According to rev-vdW-DF2, O3 on the bare silver (111) surface (coverage 0.87 per nm², intact) has a min. d(O–Ag), adsorbate O to surface Ag of 2.23 Å.
According to HSE06 on r²SCAN geometries, an O atom (of a hydroxyl; neighbours Zn at 2.01 Å (which has 3 O), Ga at 2.03 Å (4 O), Zn at 2.07 Å (4 O); H at 1.015 Å; 1.01 Å from the defect) at interstitial H (charge -1; as a hydroxyl; nearest metals Zn at 2.4 Å, Zn at 2.5 Å, Ga at 2.6 Å, Zn at 2.7 Å and Ga at 2.9 Å) in amorphous GaZnO_x (Ga/Zn = 1/1) (remark: such values missed their lab check; a learned potential made the glass; metals trap two of the electrons) has a ¹⁷O quadrupole coupling constant (C_Q) of -3.73 MHz and an EFG asymmetry parameter η of 0.35.